DFT results

* Ta5W (space group P4/mmm), (110) surface, 9.2 Å film: HSE06 workfunction 4.9 eV
* CoNi3Cu3 (space group Imm2): vdW-DF calculated energy band gap 0.0 eV
* Ta3B4 (space group Immm): r2SCAN+D3(BJ)+SOC density of states within about 0.4 eV of the Fermi energy 0.261 states/eV per atom
* SrHI (space group P4/nmm): HISS calculated direct band gap 4.842 eV
* (010)-oriented GeSi5 surface (space group P2_1/m), 7.7 Å thick hydrogen-passivated film: HSE06 calculated energy band gap 1.8 eV
* Zr3S5Te (space group P31m), two-dimensional crystal, 3 layers thick: rVV10 (remark: doubtful) E_vac − E_VBM 6.0 eV
* (100)-oriented TiCoGe surface (space group Pnma), 6.1 Å slab: r²SCAN surface energy 2.3 J m-2
* BaSrHgSn (space group F-43m), neutral Hg antisite on the Ba site (Hg(Ba)), 32-atom cell, chemical potentials of the pure elements: HSE06 (remark: doubtful: it includes the strain energy of another functional's geometry) defect formation enthalpy ΔH_f 1.8 eV
* BaMn2Sn2 (space group I4/mmm), neutral Sn antisite on the Mn site (Sn(Mn)), 25-atom supercell: r²SCAN density of states within about 0.4 eV of the Fermi energy 0.410 states/eV per atom, spin polarization around the Fermi energy -3.00 %, M_tot per cell 4.522 μB, maximum site-projected spin moment 4.261 μB
* AgCuNiSn (space group R-3m), neutral Sn vacancy (next to 6 Cu and 2 Ni), 32-atom cell, from the pure elements: HSE06 (remark: doubtful: it includes the strain energy of another functional's geometry) defect formation enthalpy ΔH_f 0.8 eV
* LaAu4Ga3 (space group P4/mmm), neutral native Au interstitial (Au(i)), 32-atom cell, chemical potentials of the pure elements: r2SCAN+SOC (remark: doubtful: it includes the strain energy of another functional's geometry) defect formation enthalpy ΔH_f 0.1 eV
* Mg2Rh3Ge2 (space group R-3m): PET-MAD-S 1.6 (machine-learned potential) polycrystalline shear modulus in the Voigt-Reuss-Hill approximation 45.08 GPa, Young's modulus E in the Hill approximation 120.4 GPa, elastic modulus C11 224.2 GPa, elastic modulus C12 130.7 GPa, elastic modulus C13 68.74 GPa, elastic modulus C33 155.8 GPa
* (11-20)-oriented RbMgSbBr6 surface (space group P312), 14.1 Å slab: r²SCAN E_vac − E_VBM 6.9 eV
* SrPb2O2BrCl (space group P-1): r2SCAN+rVV10 calculated energy band gap 2.7 eV
* In2GaSe2S (space group P3m1): rVV10 calculated HOMO-LUMO gap 0.061 eV
* Ti5Ge2Bi (space group Fmmm): r²SCAN density of states within about 0.4 eV of the Fermi energy 0.966 states/eV per atom
* (010)-oriented Pb4SnS5 surface (space group C2/m), 4.1 Å slab: N12-SX calculated direct band gap 2.437 eV
* Pt3Ni (space group Pmmm): PET-OMat-S (machine-learned potential) ΔE_f 0.0 eV/atom
* Sr2AuZn4Sn3 (space group P-4m2), neutral Sr vacancy defect (v(Sr)), 30-atom cell, chemical potentials of the pure elements: GGA-PBEsol defect formation enthalpy ΔH_f 3.0 eV
* CaMn2NAs (space group Cmcm), neutral B interstitial (B(i)), 30-atom supercell: r2SCAN+rVV10 M_tot per cell 1 μB, maximum site-projected spin moment 3.321 μB
* MoP2 (space group Cmc2_1), substitutional Ni impurity at the Mo site (Ni(Mo)), 1 of 12 replaced: r2SCAN+rVV10 density of states within about 0.4 eV of the Fermi energy 0.215 states/eV per atom
* Pd5ZnBi (space group P4/mmm), substitutional Sb impurity at the Bi site (Sb(Bi)), 1 of 4 replaced: r2SCAN+SOC density of states within about 0.4 eV of the Fermi energy 0.515 states/eV per atom
* In6Se3S5 (space group R3m): HISS density of states within about 0.4 eV of the Fermi energy 0.286 states/eV per atom
* (110)-oriented L21 VNi2Al surface, 6.1 Å slab: mBEEF workfunction 4.7 eV